First-principles data

Li2ZnI4 in Cmmm by PBEsol -> orientationally averaged effective hole mass (harmonic average) 0.661 m0, G_VRH 12.11 GPa, E_VRH 29.93 GPa, νH 0.236, longitudinal wave speed cL in a polycrystal 2.676 km s⁻¹
BiSb3Se4Te2 in Pm by vdW-DF3-opt1 (remark: doubtful: the gap is so narrow that the bands may be inverted) -> orientationally averaged effective hole mass (harmonic average) 0.114 m0
BaMg2P2O8 in R-3 by N12 -> orientationally averaged effective hole mass (harmonic average) 2.309 m0
Rb2Au2Se3S in Amm2 by PBEsol -> orientationally averaged effective hole mass (harmonic average) 3.936 m0, G_VRH 11.70 GPa, E_VRH 30.06 GPa, maximum zone-centre phonon frequency ω_max of the modelled cell 309.4 1/cm, energy of mixing ΔE_mix (reference states: RbAuS2 and RbAuSe2, both in space group P4/mbm) 3.082 meV per atom, νH 0.285
SrPb2O2Br2 in C2/m by r²SCAN+rVV10 (remark: doubtful) -> orientationally averaged effective hole mass (harmonic average) 3.016 m0
CdGaAsS in R3m by LDA -> orientationally averaged effective hole mass (harmonic average) 0.088 m0
CsLiCuAgBr4 in C2 by BLYP -> orientationally averaged effective hole mass (harmonic average) 1.380 m0, maximum zone-centre phonon frequency ω_max of the modelled cell 299.1 1/cm, energy of mixing ΔE_mix (reference states: CsLiCu2Br4 and CsLiAg2Br4, both in space group I222) 1.801 meV per atom
Ba2CaB2Se4S2 in P-1 by r2SCAN -> orientationally averaged effective hole mass (harmonic average) 0.657 m0, maximum zone-centre phonon frequency ω_max of the modelled cell 826.1 1/cm, energy of mixing ΔE_mix (reference states: Ba2CaB2S6 and Ba2CaB2Se6, both in space group C2/m) 0.775 meV per atom
MgCd3S2Se2 in Fmm2 by PBEsol -> orientationally averaged effective hole mass (harmonic average) 0.324 m0, G_VRH 16.25 GPa, E_VRH 44.39 GPa, νH 0.366, longitudinal wave speed cL in a polycrystal 4.045 km s⁻¹, shear sound speed (polycrystalline) 1.861 km s⁻¹
LiAgAl2TeSe3 in Cm by BEEF-vdW (remark: doubtful) -> orientationally averaged effective hole mass (harmonic average) 0.730 m0
In2Al2GaP4As in Imm2 by r2SCAN -> orientationally averaged effective hole mass (harmonic average) 0.344 m0, maximum zone-centre phonon frequency ω_max of the modelled cell 436.2 1/cm, energy of mixing ΔE_mix (reference states: In2Al3P4As and In2Ga3P4As, both in space group Imm2) -2.901 meV per atom
CuMg2AlS4 in I-42m by r2SCAN (remark: doubtful) -> orientationally averaged effective hole mass (harmonic average) 1.808 m0
NaAsS2 in Pm by PBEsol (remark: doubtful) -> orientationally averaged effective hole mass (harmonic average) 0.226 m0
Al4N3P in Cm by HSE06 -> orientationally averaged effective hole mass (harmonic average) 0.389 m0
ordered Cd0.25Zn0.75O in Amm2 by WC (remark: doubtful: the gap is so narrow that the bands may be inverted) -> orientationally averaged effective hole mass (harmonic average) 0.203 m0
NaKSe in R-3m by LDA (remark: doubtful) -> orientationally averaged effective hole mass (harmonic average) 2.098 m0
Hf2Cl4IBr3 in P1 by r²SCAN+D3(BJ) (remark: doubtful) -> orientationally averaged effective hole mass (harmonic average) 2.438 m0
GaAsO3 in R3m by r2SCAN -> orientationally averaged effective hole mass (harmonic average) 1.617 m0
PbMgSnSe3 in Imm2 by PBEsol (remark: doubtful: the gap is so narrow that the bands may be inverted) -> orientationally averaged effective hole mass (harmonic average) 0.170 m0
Mg2PbGePAs3 in P1 by r²SCAN+rVV10 -> orientationally averaged effective hole mass (harmonic average) 0.248 m0
Be2SiGeP3Sb in P1 by r2SCAN -> orientationally averaged effective hole mass (harmonic average) 0.236 m0, maximum zone-centre phonon frequency ω_max of the modelled cell 576.7 1/cm, energy of mixing ΔE_mix (reference states: Be2Ge2P3Sb and Be2Si2P3Sb, both in space group C2) 0.351 meV per atom
Mg2HgZnS4 in P3m1 by PBEsol+D3(BJ) -> orientationally averaged effective hole mass (harmonic average) 0.435 m0
MgHg2ZnTe4 in P-4m2 by r2SCAN -> orientationally averaged effective hole mass (harmonic average) 0.162 m0
Ba3P2Se8 in R-3m by HLE16 -> orientationally averaged effective hole mass (harmonic average) 1.560 m0
Zn4S2SeTe in I-42m by vdW-DF-C09 -> orientationally averaged effective hole mass (harmonic average) 0.273 m0
SnHg2Cd2S5 in Imm2 by r2SCAN -> orientationally averaged effective hole mass (harmonic average) 2.213 m0
ScAgS2 in C2 by TASK -> orientationally averaged effective hole mass (harmonic average) 0.640 m0
YBO2Se in Cmc21 by LMBJ (remark: doubtful) -> orientationally averaged effective hole mass (harmonic average) 0.982 m0
Na2AgAsTe4 in I-4 by PBEsol (remark: doubtful: the gap is so narrow that the bands may be inverted) -> orientationally averaged effective hole mass (harmonic average) 0.566 m0
RbTlPdF3Br in Pm by PBEsol (remark: doubtful) -> orientationally averaged effective hole mass (harmonic average) 2.643 m0
Ba2SeS2 in Cmc21 by WC (remark: doubtful) -> orientationally averaged effective hole mass (harmonic average) 0.541 m0
Ba2Ca2As2O in I4/mmm by r2SCAN -> orientationally averaged effective hole mass (harmonic average) 0.300 m0